Calculated properties

Nb$_{2}$C, (10-10) film, about 8 Å thick, with W for the outermost Nb by GGA-PBE => mean distance to the nearest neighbour 2.132 Å, height between the outermost atoms 6.443 Å, distance from a replaced site to the nearest atom of the rest of the film 2.046 Å